According to a mean-field microkinetic model on r2SCAN+rVV10//rev-vdW-DF2 (worse than guessing on published processes), the CpRh(COD)/O2/H2 thermal ALD process for Rh on Rh(111) (doses: 10 Pa for 2 s then 100 Pa for 10 s then 100 Pa for 10 s, with 5 s purges, cod: 1,5-cyclooctadiene) (remark: this model missed its lab check; the model has no sink for the precursor's carbon, so any that stays limits growth; the slab's lower magnetic state isn't used; no growth of Rh; that may be false, as this functional puts deposition too far uphill) has a net Rh growth per cycle (100 °C) of 0.00 atoms/nm².